Simulation summary

## N-on-O substitutional defect near the amorphous HfO2/amorphous InGa3Zn2O8 heterointerface, a-HfO2 side, 5.5 Å from interface 1, site with 4 Hf nearest neighbors
TASK results
remark: one site in one model; includes a wider rearrangement of the stack; not converged with the cell's size; the same calculation in HSE06 missed its lab check
effective correlation energy U for defect charge q = +4: -0.14 eV
effective correlation energy U for defect charge q = +3: 0.37 eV

## α-cristobalite SiO2(101) with 4.9 single silanols per nm², reaction O-H* + SiCl4 + pyridine → O-SiCl3* + pyridine·HCl (first ligand exchange), 1.63 nm² cell
rev-vdW-DF2//r2SCAN+rVV10 results
remark: r2SCAN+rVV10 missed its lab check on barriers
intrinsic activation energy (adsorbed state to transition state): 0.64 eV
transition-state energy relative to the separated reactants: -0.68 eV
reverse activation energy relative to the adsorbed products: 1.26 eV
effective barrier with desorption included (largest climb from any state to a later one along the reaction path): 1.17 eV

## reaction of adsorbed cyclo[CH(O)CHCHCH2CHCH] with adsorbed O to adsorbed cyclo[CH(O)CHCHCHCHCH] and OH on Ir(100)
rev-vdW-DF2 results
remark: this method missed its lab check
activation energy relative to the separately adsorbed reactants: 0.99 eV

## reactant complex of the gas-phase ligand exchange Ru(acac)2(CO)2 + BH3 → RuH(acac)(CO)2 + BH2OC(CH3)(CHC(CH3)(O)), singlet; acac: acetylacetonate
ωB97X-D3(BJ) results
B–O distance (bond formed in the reaction): 1.64 Å
MBO of the B–O bond that forms in the reaction: 0.47

## 4H-SiC in P63mc, Cl on C's site next to Ti on Si's site, 4H polytype, charge +3, on the C site with 4 Si at 1.89 Å and the Si site with 4 C at 1.88 to 1.89 Å, atom: Cl with 3 Si at 2.29 to 2.30 Å and 1 Ti at 2.53 Å, part of the defect
HSE06 ΔSCF on r2SCAN geometries results
remark: such values missed their lab check, which had only other elements
ΔE_B(Cl 2p) relative to Cl_C (q = +3): -0.18 eV

## Ru at an Al site of the [-111] Σ7 (321) symmetric tilt grain boundary in NiAl with the CsCl structure, replacing Al at the most open boundary site, coverage of one solute atom per 0.92 nm²
r²SCAN results
remark: not checked against measurements
energy of the segregated solute minus that of the solute on a substitutional site in bulk NiAl: -0.62 eV

## the reactant complex of the gas-phase protolysis PtF6 + CH3CH2OH → Pt(CH3CH2O)F5 + HF, triplet
r2SCAN-D4//ωB97X-D3(BJ) results
remark: not checked against measurements; strong spin-orbit coupling is left out
ΔH(298 K) relative to separated reactants: -115.4 kJ mol⁻¹

## non-crystalline Ga-Zn oxide of metal composition Ga:Zn = 5:1, O atom (neighbours Ga at 1.84 Å (which has 4 O), Ga at 1.87 Å (4 O), Ga at 1.88 Å (5 O); 1.93 Å from the defect) at an O vacancy (charge +2; the missing O was bonded to 3 Ga; nearest metals Ga at 2.0 Å, Ga at 2.1 Å, Ga at 2.7 Å, Ga at 2.9 Å and Ga at 3.3 Å)
LAK on r2SCAN geometries results
remark: such values missed their lab check; a learned potential made the glass; includes a lasting rearrangement of the glass
¹⁷O NMR quadrupolar coupling parameter C_Q: 4.85 MHz
η (EFG): 0.52

## wurtzite beryllia, S(O)
r2SCAN with HSE06 band edges results
remark: the host's gap may be too narrow
(+1/0) CTL above the VBM: 1.79 eV
(+1/0) CTL below the CBM: 7.77 eV

## atomic Si adsorbed on Si-terminated IrSi(011) (axes b < a < c) precovered with 7.6 Si per nm², 1.57 nm² cell
optB88-vdW//rev-vdW-DF2 results
remark: the same calculation in rev-vdW-DF2 missed its lab check on clean surfaces
formation energy relative to SiH4(g) and H2(g): -0.35 eV
change in adsorption energy relative to the clean surface (positive = weaker binding): 0.24 eV

## clean (110) surface of InP, N atom (bonded to 2 C and Hf; one of 2 alike) of intact adsorbed HfCp(NMe2)3, adsorbate coverage of 0.68 per nm²
HSE06 ΔSCF on r2SCAN+rVV10 geometries results
remark: its lab check passed, but had no case like this
N 1s binding energy (referenced to the vacuum level of the adsorbate-free surface, calibrated to one measured line): 403.31 eV

## porous carbon-doped oxide (SiCOH) with a methyl-to-silicon ratio of 2:3 (Si27C18O45H54 supercell), reaction Si-CH3 + H2S → Si-SH + CH4 of one molecule with one Si-CH3 bond, one bond selected for low E_TS, r = 1.84 Å, θ(Si–C–X) = 111°/111°/111°, nearest neighbors of attacked Si: 3 O and 1 C, of leaving C: 3 H and 1 Si
rev-vdW-DF2 on r2SCAN+rVV10 geometries results
remark: barely checked against measurements; the glass is a bond-switching model; probably about 0.2 eV too low, to judge by coupled cluster on molecules
reaction barrier measured from the free molecule and the empty glass: 2.05 eV
E_act with respect to the molecule's most favorable state next to the bond: 2.44 eV

## perovskite SrTiO3 with 4 Ca for Sr in 8 formula units, one quasi-random cell, (111) film at +2% biaxial strain, space group P1
r2SCAN+rVV10 results
remark: not checked against measurements
average in-plane stress (tensile positive): 6.5 GPa

## gaseous GaMe3(SMe2), name: (dimethyl sulfide)trimethylgallium
CCSD(T)//ωB97X-D3(BJ) results
remark: not checked against measurements
ionisation energy (vertical): 8.92 eV
IE_ad: 7.84 eV
EA (adiabatic, anion made up of loosely associated fragments): 0.18 eV
vertical detachment energy (VDE) of the anion as a loosely bound fragment complex: 3.47 eV

## single H-for-Ru substitution in the terminating Al/Ru plane of RuAl(110), H in a side position in the vacancy, including vacancy formation
rev-vdW-DF2 results
height of H relative to the top atomic plane of the clean surface: 0.75 Å
deviation of the hydrogen atom from the regular lattice position: 1.73 Å
closest hydrogen–ruthenium contact distance: 1.69 Å
closest hydrogen–aluminum contact distance: 2.00 Å
net Bader charge of H: -0.41 e
largest shift in a host atom's position: 0.09 Å

## reaction Ru(Me-amd)2(CO)2* → Ru(CH3NC(CH3)NCH2)(Me-amd)(CO)2* + H* on Ru(0001), Me-amd: N,N'-dimethylacetamidinate
optB88-vdW//rev-vdW-DF2 results
remark: this method puts whole depositions too far uphill
reaction energy for separately adsorbed reactants and products: -0.40 eV

## bare (110) surface of rutile GeO2, etch step *Ge + *OH + HCl(g) → *Ge-Cl + H2O(g) (HCl turning OH into H2O; once the site has reacted with 1 HCl), 1.07 nm² supercell
r2SCAN+rVV10 results
remark: sensitive to the slab's thickness
highest occupied energy level of the slab relative to vacuum after the reaction step and removal of any gaseous product: -8.56 eV
vacuum-aligned lowest unoccupied level of the product slab, free of gaseous products: -6.38 eV
Δμ per cell along the outward normal (final minus initial surface, any gaseous product removed): -0.32 e Å

## Hf(C14H18)2 in solid form, molecules packed in space group C2221, Z(primitive) = 8
r2SCAN+rVV10//rev-vdW-DF2 results
remark: the same calculation in rev-vdW-DF2 missed its lab check on differences between like compounds
electronic energy change on sublimation (no vibrational terms): 154.6 kJ mol⁻¹
estimated sublimation enthalpy ΔH_sub at 298 K (static ΔE_sub − 2RT): 149.6 kJ mol⁻¹

## an In vacancy near the interface of HfO2 on In-terminated InAs(001), 0.2 Å into the InAs from interface 2, the lower cation-terminated (001) face of InAs against HfO2, at a site bonded to 2 As + 3 O
TASK results
remark: one site in one model; one charge is only metastable; includes a wider rearrangement of the stack; the carrier is trapped on other atoms nearby; the defect moves or rebonds away from this site; not converged with the cell's size; the same calculation in HSE06 missed its lab check
(+1/0) charge transition level above the VBM of InAs: 1.07 eV
(0/-1) charge transition level above the VBM of InAs: -0.33 eV

## fluorinated monoclinic HfO2(-111) surface at a F coverage of 18.3 nm⁻², reaction HfH2* + F* + SiH4(g) → HfH3* + SiH3F(g) at a top Hf atom (originally bonded to 6 F; already out on the surface, 6.3 Å from its lattice site), 1.31 nm² cell of a rebuilt version of the surface
HSE06-D3(BJ)//r2SCAN+rVV10 results
remark: not checked against measurements; includes a rearrangement of the surface; the surface has many rebuilt forms, and lower ones may exist; the surface is metastable, as it has a lower form
ligand uptake energy (negative = exothermic): 0.41 eV

## reaction [CH3][N]1[SiH]2[N]([CH3])[C]12[CH3]* → cyclo[C(CH3)N(CH3)SiHN(CH3)]* on Ni(111)
harmonic transition-state theory on RPBE//rev-vdW-DF2 results
remark: it probably has a faster way to split; further bonds break past the saddle
log10 of the forward rate constant in s⁻¹ at 200 °C: -4.2
log10 of the forward rate constant in s⁻¹ at 300 °C: -1.5
log10 of the forward rate constant in s⁻¹ at 400 °C: 0.3
log10 of the reaction probability per gas-surface collision at 300 °C: 0.0

## H3PO4-induced splitting of Al(OH)2(H2O)-AsH2 (AlAs model cluster) at its Al–As bond under aqueous conditions, 3 additional explicit water molecules, 1 M etchant, pathway in which the metal first binds the incoming group
r2SCAN-D4/SMD//B3LYP-D4 results
remark: this method missed its lab check; includes the metal's uptake of water; the metal may hold too few waters
third-intermediate free energy relative to infinitely separated reactants (non-water ligand added to the metal, bond still intact, T = 25 °C): -76.2 kJ mol⁻¹
relative Gibbs energy of the post-reaction complex (25 °C, separated reactants as zero): -117.2 kJ mol⁻¹

## monoclinic HfO2 in P21/c, C on O's site next to Sr on Hf's site, charge +2, on the O site with 3 Hf at 2.04 to 2.14 Å, atom: C with 2 O at 1.30 to 1.35 Å and 2 Hf at 2.38 to 2.58 Å, part of the defect
HSE06 ΔSCF on r2SCAN geometries results
remark: such values missed their lab check
C 1s binding energy minus that of interstitial carbon in charge state +4: -3.24 eV

## InGaZnO4 (IGZO) in P2/m, monoclinic, F(O)-F(i) complex, ordered cation arrangement, at the O site with 2 Ga and 2 Zn nearest neighbours, mean distance 1.99 Å, net magnetization 2 μB in charge state +2 and 1 μB in charge state +1, metastable structure in charge state +1
DD-r2SCAN results
(+2/+1) CTL above the VBM: 0.77 eV
(+2/+1) CTL below the CBM: 3.31 eV

## bilayer model 2 of a-SiO2 on top of a-InGaZnO4, In atom (bonded to 4 O at 2.04 to 2.11 Å; 1.4 Å from the defect's centre; at the interface) at an O vacancy with added 2 H (charge +2; 1.1 Å into the amorphous SiO2 from the interface) in a stack
HSE06 ΔSCF results
remark: atoms' shifts narrowly missed their lab check; one small model of the interface
In 3d CLS vs. mean BE inside defect-free a-InGaZnO4: 1.77 eV

## diamond cubic silicon, Se(Si)-Te(Si) complex, charge +1, spin 1/2, about C3v symmetry, nucleus: Si with 3 Si at 2.33 to 2.35 Å and 1 Te at 2.57 Å, 4.83 Å from the atom with the most spin, mean of 3 alike
HSE results
remark: probably depends on the cell's size; sensitive to the k-mesh; the isotropic part lacks core polarization
A_iso(²⁹Si): -2.27 MHz
silicon-29 dipolar hyperfine coupling constant (A∥ − A_iso)/2: -1.26 MHz

## tetragonal STO, Cu(Ti), spin-polarized, total moment 0 μB at charge state +1 and 1 μB at charge state 0
HISS + one-dimensional multiphonon theory with HSE06 coupling results
remark: a lower electronic state was found; depends on the cell's size; may include a distortion of the host itself; such values missed their lab check badly, and real capture can be far faster
direct nonradiative multiphonon hole capture cross section at room temperature, initial charge state 0: 1.2e-16 cm²

## anatase TiO2 in I41/amd, F on O's site next to Y on Ti's site, charge +1, spin 1/2, about C2v symmetry, nucleus: Y with 5 O at 2.14 to 2.33 Å and 1 F at 2.22 Å, part of the defect, 2.33 Å from the atom with the most spin
HSE results
remark: a lower, rearranged state exists; the isotropic part lacks core polarization
⁸⁹Y hyperfine A-tensor eigenvalue of smallest magnitude: 4.21 MHz
intermediate-magnitude principal value of the ⁸⁹Y hyperfine tensor: 5.37 MHz
largest-magnitude principal component of A(⁸⁹Y): 5.80 MHz

## a-In–Ga–Zn–O with cation ratio In:Ga:Zn = 1:1:2, O atom (bonded to 1 In, 1 Ga and 2 Zn; 2.75 Å from the defect) at an O vacancy holding two H (charge 0; as two H on metals; the missing O was bonded to 2 In and 2 Zn; nearest metals Zn at 1.8 Å, In at 2.2 Å, In at 2.4 Å, Zn at 2.6 Å and Ga at 3.3 Å)
HSE06 on r2SCAN geometries results
remark: such values missed their lab check; a learned potential made the glass
¹⁷O NMR quadrupolar coupling parameter C_Q: 2.02 MHz

## cleavage of the Si–N bond of the silicon nitride cluster model SiF3-NHSiH3 by H3PO4 in aqueous solution, no extra explicit H2O, [etchant] = 1 M, associative mechanism
r2SCAN-D4/SMD//B3LYP-D4 results
remark: this method missed its lab check; the change with temperature is unreliable; ωB97M-V's Si-N barriers are far below those from measured etch rates
log10 of the reaction rate per bond in 1/s from the Eyring equation at 80 °C with 1 M etchant: 7.4
log10 of the reaction rate per bond in 1/s from the Eyring equation at 160 °C with 1 M etchant: 6.9

## alpha-aluminum oxide in R-3c, rhombohedral, C(Al)-Hf(Al) complex, charge +1, spin 1/2, about C3 symmetry, nucleus: Al with 6 O at 1.77 to 2.21 Å, 3.0 Å from the atom with the most spin, mean of 3 alike
DD-PBE0 on HSE06 geometries results
remark: this charge is never the stable one; the isotropic part lacks core polarization
²⁷Al isotropic hyperfine coupling constant: 5.88 MHz
b(²⁷Al) = (A_∥ − A_iso)/2: 1.11 MHz

## gas-phase oxidative addition Pt(CH3)2(cod) + H2S → PtH(CH3)2(cod)(SH), cod: 1,5-cyclooctadiene
r2SCAN-D4//ωB97X-D3(BJ) results
remark: the same calculation in ωB97M-V missed its lab check on activation energies; part of the path wasn't followed, so the barrier may be higher
enthalpy of activation at 298 K (singlet pathway, from separated reactants): 81.0 kJ mol⁻¹